First-principles data

| Crystal | Symmetry | Case | Method | Electron affinity [eV] |
|---|---|---|---|---|
| hexagonal SrAuAs(112̄0) surface | P6̄m2 | thickness t = 8.9 Å | HSE06 | 3.20 |
| LuBiO4 | P2/c | (001) surface, 10.8 Å film | GGA-PBEsol | 6.51 |